## Rb2Se3 (Cmc21, #36)
r2SCAN+rVV10 results
pressure derivative of the band gap: -1.6 meV/GPa
calculated band gap volume deformation potential: 0.03 eV
calculated direct-gap volume deformation potential a_V: -0.19 eV
bulk modulus: 17.4 GPa

## C11H9ClCuN9 (P21/m, #11)
r2SCAN+rVV10 results
pressure derivative of the band gap: -61.2 meV/GPa
calculated band gap volume deformation potential: 1.02 eV
calculated direct-gap volume deformation potential a_V: 0.80 eV
bulk modulus: 16.7 GPa

## C10H12BrNO3 (P21, #4)
r2SCAN+rVV10 results
pressure derivative of the band gap: -152 meV/GPa
calculated band gap volume deformation potential: 1.75 eV
calculated direct-gap volume deformation potential a_V: 1.88 eV
bulk modulus: 11.5 GPa

## C8H12N2O8Zn (P21/c, #14)
r2SCAN+rVV10 results
pressure derivative of the band gap: 83.5 meV/GPa
calculated band gap volume deformation potential: -1.71 eV
calculated direct-gap volume deformation potential a_V: -1.79 eV
bulk modulus: 20.5 GPa

## Ca6In2NSe (Fm-3m, #225)
r2SCAN+rVV10 results
pressure derivative of the band gap: -3.9 meV/GPa
calculated band gap volume deformation potential: 0.17 eV
calculated direct-gap volume deformation potential a_V: 0.17 eV
log-log slope of magnetic moment versus volume: 0.36
bulk modulus: 43.1 GPa

## Sr2CeO4 (Pbam, #55)
r2SCAN results
pressure derivative of the band gap: 9.1 meV/GPa
calculated band gap volume deformation potential: -0.92 eV
calculated direct-gap volume deformation potential a_V: -1.21 eV
bulk modulus: 102 GPa

## Rb3AuH4 (Pmmn, #59)
r2SCAN results
pressure derivative of the band gap: 29.0 meV/GPa
calculated band gap volume deformation potential: -0.52 eV
calculated direct-gap volume deformation potential a_V: -0.82 eV
bulk modulus: 17.8 GPa

## Ca6Si2O (P21/c)
r2SCAN results
pressure derivative of the band gap: -12.4 meV/GPa
calculated band gap volume deformation potential: 0.43 eV
bulk modulus: 34.4 GPa

## Rb2CaCeO4 (P2/m, #10)
r2SCAN results
pressure derivative of the band gap: 9.1 meV/GPa
calculated band gap volume deformation potential: -0.68 eV
calculated direct-gap volume deformation potential a_V: -0.76 eV
bulk modulus: 74.9 GPa

## LaYTi2O6 (Pmc21, #26)
r2SCAN+U results
pressure derivative of the band gap: -13.3 meV/GPa
calculated band gap volume deformation potential: 2.35 eV
calculated direct-gap volume deformation potential a_V: 2.53 eV
log-log slope of magnetic moment versus volume: 0.25
bulk modulus: 177 GPa

## Sr2CrZrO6 (I4/m, #87)
r2SCAN+U results
pressure derivative of the band gap: 2.5 meV/GPa
calculated band gap volume deformation potential: -0.44 eV
calculated direct-gap volume deformation potential a_V: -0.44 eV
log-log slope of magnetic moment versus volume: 0.44
bulk modulus: 173 GPa

## RbK3Na2As2 (P3m1)
r2SCAN+rVV10 results
pressure derivative of the band gap: 115 meV/GPa
calculated band gap volume deformation potential: -2.04 eV
calculated direct-gap volume deformation potential a_V: -2.04 eV
bulk modulus: 17.8 GPa